Calculated properties

Within r2SCAN+U, NbFeMn2O6 [R3] (at T = 300 K) is found to have a cubic forces at classical thermal displacements percent of harmonic of 16, a four phonon percent of heat carrying phonons scattering of 6 and a tunnelling percent of conductivity of 10.